Calculated properties

Calculations on rhombohedral Li2IBr (R-3m, no. 166) with r²SCAN+D4 yield a magnetic moment of 0.0 μB per atom.
With r²SCAN+rVV10, we obtain for monoclinic ThZr3Se6 (C2/m, no. 12) a magnetic moment of 0.0 μB per atom.
With GGA-PBEsol, we obtain for tetragonal ThPd2Be2 (I4/mmm, no. 139) a magnetic moment of 0.0 μB per atom.
With optB86b-vdW, we obtain for rhombohedral SnSb2Te4 (R-3m, no. 166) a magnetic moment of 0.0 μB per atom.
Calculations on trigonal SrCd2Cl6 (P-31m, no. 162) with r²SCAN+rVV10 yield a magnetic moment of 0.0 μB per atom.
With HSE, we obtain for tetragonal TlHgI (P4/nmm, no. 129) a magnetic moment of 0.0 μB per atom.
With HSE, we obtain for trigonal GaSiS (P-3m1, no. 164) a magnetic moment of 0.0 μB per atom.
With r²SCAN+rVV10, we obtain for rock-salt AgCl (Fm-3m, no. 225) a magnetic moment of 0.0 μB per atom.
Calculations on tetragonal Mg2SiTe4 (I-4, no. 82) with r²SCAN+rVV10 yield a magnetic moment of 0.0 μB per atom.
Calculations on rhombohedral PtAuAl4 (R-3m, no. 166) with r²SCAN yield a magnetic moment of 0.0 μB per atom.
Calculations on RaTa2O6 (P-31m) with r²SCAN yield a magnetic moment of 0.0 μB per atom.
With r²SCAN, we obtain for tetragonal KNa2Mg2Sb4 (P4/nmm, no. 129) a magnetic moment of 0.0 μB per atom.
Calculations on trigonal LaAl2Ge2 (P-3m1, no. 164) with r²SCAN yield a magnetic moment of 0.0 μB per atom.
Calculations on rhombohedral TlNbF6 (R-3, no. 148) with r²SCAN+rVV10 yield a magnetic moment of 0.0 μB per atom.
Calculations on trigonal SrPbSn (P-3m1, no. 164) with r²SCAN+rVV10 yield a magnetic moment of 0.0 μB per atom.
Calculations on tetragonal CsAl2OF5 (I-4m2, no. 119) with HSE yield a magnetic moment of 0.0 μB per atom.